First-principles data

SmTbO2Te [I4mm]; r2SCAN meta-GGA (remark: 4f levels left out); calculated min. direct gap: 2.68 eV; calculated fundamental gap including spin–orbit effects: 1.64 eV; calculated spin-orbit-corrected direct band-gap energy: 2.40 eV
tetragonal CdGa₂SnAs₄ [I4̄2m, No. 121]; HSE06 hybrid DFT; calculated min. direct gap: 0.63 eV; calculated fundamental gap including spin–orbit effects: 0.51 eV; calculated spin-orbit-corrected direct band-gap energy: 0.51 eV
orthorhombic BaSrMnSe₃ [Pnma, No. 62]; HSE06 hybrid DFT; calculated min. direct gap: 2.55 eV
rhombohedral Cs₄SnCl₆ [R3̄c, No. 167]; r2SCAN+rVV10; calculated min. direct gap: 3.84 eV; calculated fundamental gap including spin–orbit effects: 3.75 eV